{"compound": "zirconium(IV) sulfide (ZrS2)", "space_group": "Pca21", "method": "r2SCAN meta-GGA", "volume [Å³/atom]": 20}
{"compound": "Sn5S2Se2Te", "space_group": "R3m", "system": "biaxially strained by -2.4% in the (10-10) plane", "method": "HSE06 hybrid DFT", "volume [Å³/atom]": 28}
{"compound": "LaInGa", "space_group": "P3m1", "method": "HSE06 hybrid DFT", "volume [Å³/atom]": 27}
{"compound": "Fr2Tl2I3Br", "space_group": "Pm", "system": "-2% uniaxial strain along [001]", "method": "DFT (PBEsol)", "volume [Å³/atom]": 47}
{"compound": "RuPtCuAl3", "space_group": "Amm2", "method": "DFT (PBEsol)", "volume [Å³/atom]": 14}
{"compound": "TaWRu4Pt2", "space_group": "C2/m", "method": "DFT-LDA", "volume [Å³/atom]": 14}
{"compound": "Ca2Ge3O8", "space_group": "C2/m", "method": "SevenNet-0 (machine-learned potential)", "volume [Å³/atom]": 12}
{"compound": "Y3Sc5O4", "space_group": "C2", "method": "HSEsol", "volume [Å³/atom]": 17}